Simulation summary

At the r2SCAN level, HgGe$_5$Si$_2$As$_2$ (space group I-4m2) shows a shear modulus μ of 42 GPa and a Young's modulus E of 104 GPa.
At the r2SCAN level, InNb4O6 (space group P4/mmm) shows a shear modulus μ of 98 GPa and a Young's modulus E of 252 GPa.
According to r2SCAN, the aluminum boride Al$_3$B$_5$ (space group R-3m) has a shear modulus μ of 113 GPa and a Young's modulus E of 281 GPa.
At the r2SCAN level, the titanium beryllium boride Ti$_3$BeB$_5$ (space group P-62m) shows a shear modulus μ of 243 GPa and a Young's modulus E of 542 GPa.
At the PBEsol level, La5Ge3N (space group P4/ncc) shows a shear modulus μ of 29 GPa and a Young's modulus E of 73 GPa.
At the r2SCAN level, Na2ZnSiO4 (space group C2221) shows a shear modulus μ of 26.7 GPa and a Young's modulus E of 72 GPa.
According to r2SCAN, the Ti-Ta compound TiTa (space group P4/nmm) has a shear modulus μ of 43 GPa and a Young's modulus E of 116 GPa.
According to r²SCAN+D4, GeSi$_2$As (space group P-3m1) has a shear modulus μ of 34 GPa and a Young's modulus E of 82 GPa.
According to r2SCAN, Sc3C4 (space group P4/n) has a shear modulus μ of 88 GPa and a Young's modulus E of 218 GPa.
According to r2SCAN, LiZr3N4 (space group Pm-3m) has a shear modulus μ of 175 GPa and a Young's modulus E of 422 GPa.
According to r²SCAN+rVV10, the lithium iridium fluoride Li$_5$Ir$_4$F (space group P6$_3$/mmc) has a shear modulus μ of 69 GPa and a Young's modulus E of 179 GPa.
At the r²SCAN+rVV10 level, LiInAlGeSb (space group R3m) shows a shear modulus μ of 34 GPa and a Young's modulus E of 84 GPa.
According to r²SCAN+rVV10, chalcopyrite BeSiAs$_2$ (space group I-42d) has a shear modulus μ of 64 GPa and a Young's modulus E of 154 GPa.
At the r²SCAN+rVV10 level, B$_3$AsSe$_2$ (space group P-3m1) shows a shear modulus μ of 46 GPa and a Young's modulus E of 109 GPa.
At the r2SCAN level, the Ti-V-Tc compound TiVTc$_2$ (space group P4/mmm) shows a shear modulus μ of 99 GPa and a Young's modulus E of 260 GPa.
At the r2SCAN level, the vanadium molybdenum selenide V$_2$MoSe (space group P4/nmm) shows a shear modulus μ of 35 GPa and a Young's modulus E of 91 GPa.